Simulation summary

With HSE06+D3(BJ), we obtain for a 2D form of BiSbBr₆ [No. 5] (2 ML) an electron affinity of 4.10 eV. With HSEsol, we obtain for a (101) slab of SrBaH₄ [No. 123] (film thickness 14.1 Å) an electron affinity of 2.67 eV. Calculations on a (100) slab of Al₂GaPAs₂ [No. 44] (film thickness 7.9 Å) with GGA-PBEsol yield an electron affinity of 4.29 eV. With GGA-PBE, we obtain for a slab model of the (001) surface of PbS (ca. 15 Å thick) an electron affinity of 3.39 eV. With MS2, we obtain for a (0001) slab of β-Si₃N₄ (film thickness 7.3 Å) an electron affinity of 3.70 eV. Experimentally, Si3N4 (amorphous) has an electron affinity of 2 eV. With r²SCAN+rVV10, we obtain for a (100) slab of tetragonal WO₃ [No. 130] (film thickness 13.1 Å) an electron affinity of 7.54 eV. Experiment gives WO3 (P21/c) an electron affinity of 6.4 eV. With r²SCAN, we obtain for a (100) film of LaSbTe (about 9 Å thick (on the ordered crystal's own axes)) an electron affinity of 4.16 eV. Calculations on a (11-20) slab of SnCdTe₂ [No. 166] (film thickness 4.3 Å) with GGA-PBE yield an electron affinity of 4.03 eV. Calculations on a (001) slab of Ge (H-terminated 10.1 Å slab) with GGA-PBE yield an electron affinity of 3.80 eV. Calculations on a sheet of Hf3Se5S with LDA yield an electron affinity of 5.24 eV. With revPBE+D3(BJ), we obtain for a 2D form of Sb₂Se₂Te [No. 166] (3 ML) an electron affinity of 4.47 eV. With GGA-PBEsol, we obtain for a slab model of the (11-20) surface of InGaN₂ (slab thickness of about 8 Å, indexed in the ordered cell, In atoms nearest the surface replaced with Al) an electron affinity of 4.55 eV. Calculations on a (11-20) slab of GaAlPAs [No. 156] (film thickness 3.9 Å) with LDA yield an electron affinity of 3.89 eV. Calculations on a (11-20) slab of GaAl₄P₄As [No. 160] (film thickness 5.8 Å) with HSE yield an electron affinity of 4.87 eV. With revTPSS, we obtain for a 2D form of berndtite (SnS₂) [No. 164] (3 ML) an electron affinity of 5.15 eV. In the lab, SnS2 (P-3m1) shows an electron affinity of 4.24 eV. Calculations on a 2D form of In₃Ga₃S₃Te₂Se with GGA-PBE (remark: doubtful) yield an electron affinity of 3.59 eV.